DFT results

We ran r2SCAN meta-GGA on a Ga atom (bonded to 4 O; 1.92 Å from the defect) at an O vacancy (charge +2; the missing O was bonded to 3 Ga; nearest metals Ga at 1.9 Å, Ga at 2.4 Å, Ga at 2.7 Å, Ga at 3.0 Å and Ga at 3.2 Å) in amorphous form of Ga₂O₃ (remark: such values missed their lab check; a learned potential made the glass) and found that its ⁷¹Ga quadrupolar coupling constant C_Q is -16.2 MHz and its electric field gradient asymmetry parameter is 0.23.

We ran HSE06 on r²SCAN geometries on a Ga atom (bonded to 4 O; to 5 O without the defect; 2.20 Å from the defect) at an O vacancy holding one H (charge +1; as H on metal; the missing O was bonded to 1 In and 2 Ga; nearest metals Ga at 1.7 Å, Ga at 2.2 Å, In at 2.3 Å, In at 3.0 Å and Zn at 3.4 Å) in a-InGaZnO (In:Ga:Zn = 2:1:1) (remark: such values missed their lab check; a learned potential made the glass) and found that its ⁷¹Ga quadrupolar coupling constant C_Q is 28.4 MHz.

We ran r2SCAN meta-GGA on a Ga atom (neighbours O at 1.78, 1.79, 1.83 and 1.93 Å; nearest metal In at 3.02 Å; 2.43 Å from the defect) at interstitial H (charge +1; as a hydroxyl; nearest metals Ga at 2.2 Å, Ga at 2.4 Å, Ga at 2.7 Å, Ga at 2.7 Å and Ga at 2.8 Å) in amorphous indium-gallium oxide (1:2 In:Ga) (remark: such values missed their lab check; a learned potential made the glass; includes a lasting rearrangement of the glass) and found that its ⁷¹Ga quadrupolar coupling constant C_Q is 29.7 MHz and its electric field gradient asymmetry parameter is 0.17.

When a Ga atom (bonded to 5 O; 3.04 Å from the defect) at interstitial H (charge -1; as a hydroxyl; nearest metals Ga at 2.4 Å, Zn at 2.7 Å, Ga at 2.8 Å, Ga at 3.0 Å and Ga at 3.0 Å) in amorphous gallium-zinc oxide (2:1 Ga:Zn) is calculated with HSE06 on r²SCAN geometries (remark: such values missed their lab check; a learned potential made the glass; metals trap two of the electrons), the ⁷¹Ga quadrupolar coupling constant C_Q is -12.3 MHz.